Computed values

According to PET-OMat-S (machine-learned potential), a neutral Ga vacancy in InGaAl2N4 (I-4) (40-atom cell, from the pure elements) has a formation enthalpy of 7.13 eV.
According to r2SCAN, the rock-salt TiC(001) surface (Fm-3m, No. 225) (6.4 Å thin film) has a calculated bandgap energy of 0.00 eV.